α-cristobalite SiO2(101) with 4.9 F per nm², etch step (*O)2SiF2 + HF(g) + HF(g) → (*O)SiF3 + *OH + HF(g) (HF breaking the Si-O back bond, with a second HF as the proton's relay; once the site has reacted with 1 HF), 1.63 nm² cell / rev-vdW-DF2//r2SCAN+rVV10 (remark: r2SCAN+rVV10 missed its lab check on barriers) / E_a (from the adsorbed state) 0.82 eV / TS energy relative to isolated reactants 0.22 eV / backward barrier from the surface-bound products 0.65 eV